Simulation summary

- tetragonal bismuthyl chloride: r²SCAN+D4 frequency of the softest optical mode at the Brillouin-zone center 68 1/cm, wavenumber of the highest vibrational mode at the Brillouin zone center with TO–LO splitting 541 1/cm, smallest principal static dielectric constant 11.24
- thallium hexafluorogermanate (R3, No. 146): r²SCAN heat of formation -2.41 eV atom⁻¹
- RhOF (Pmn2_1, No. 31): HSE calculated band gap 2.13 eV
- Li4MgS3 (R-3m, No. 166): r²SCAN heat of formation -1.53 eV atom⁻¹
- Li2SrBi2 (P4/nmm, No. 129): r²SCAN+rVV10, for the best-conducting or the mean polarisation lowest plasmon energy for the most conductive or the average polarisation 2.08 eV
- NiPtZn2 (Pmmm): GGA-PBEsol room-temperature resistivity 3.9 μΩ·cm
- CsLiS (P4/nmm, No. 129): r²SCAN+rVV10 V/N 25.4 Å³ per atom
- GaAlI2Br2 (Fmm2, No. 42): HSE calculated smallest direct band-gap energy E_g,dir 4.26 eV
- Er3Sc (Pm-3m, No. 221): PBEsol, at 300 K with vibrations PBEsol volume at 300 K including vibrational effects 27.62 Å³ per atom
- CsGaF4 (P4/mmm): r²SCAN mass per unit volume 4.76 g/cm³, ΔE vs. competing phases -8 meV per atom, atomization energy per atom 4.20 eV atom⁻¹
- NaY2AgSe4 (P2/m, No. 10): r²SCAN+rVV10 heat of formation -1.69 eV atom⁻¹
- BaMgSnS4 (I222): r²SCAN+rVV10 calculated smallest direct band-gap energy E_g,dir 3.17 eV
- SnNbCl7 (Cm, No. 8): HSE calculated smallest direct band-gap energy E_g,dir 2.13 eV
- LiZnIn (Pmma, No. 51): r²SCAN total solar absorptance of a smooth, flat surface 29 %, −ε_1/ε_2 at 250 nm 2.35, optical reflectivity at a wavelength of 250 nm 77 %, visible light transmission (VLT) at 10 nm film thickness 14 %, reflectivity difference ΔR between polarisations at λ = 250 nm 5 points
- K3Sn2GeSb3 (P3m1, No. 156): HSE calculated band gap 0.54 eV
- Tl2Hg3SeS3 (Cc), no spin: r²SCAN+rVV10 heat of formation -0.31 eV atom⁻¹
- Ag2ZrCl6 (P-31m, No. 162): the Bethe-Salpeter equation (on r²SCAN's bands) E_b^BSE (lowest singlet exciton) 0.659 eV, first bright exciton energy above S_1 95 meV, total oscillator strength f_tot of the first bright exciton 0.70 per nm³, singlet–triplet energy gap ΔE_ST 61.5 meV
- ScRuSi (P-62m): r²SCAN+rVV10 largest principal plasma frequency 3.99 eV, plasma frequency anisotropy (ω_p,max − ω_p,min) 2.97 eV
- IrBr2F2 (Cmmm): rev-vdW-DF2 V/N 18.0 Å³ per atom
- MgMoO4 (Cmcm): r²SCAN net magnetization 0.00 Bohr magnetons per atom
- CaMgCu3Zn (P-6m2): r²SCAN, from the Fermi surface average plasma frequency ω_p 6.42 eV
- CsAgF6 (R-3, No. 148): r²SCAN+rVV10 net magnetization 0.00 Bohr magnetons per atom
- Y6Ir2Br7 (C2/m, No. 12): GGA-PBEsol net magnetization 0.00 Bohr magnetons per atom
- KMo6S8 (R-3): r²SCAN mass per unit volume 4.89 g/cm³, ΔE vs. competing phases 29 meV per atom, atomization energy per atom 4.79 eV atom⁻¹, electronic density of states at the Fermi level N(E_F) 0.52 per eV per atom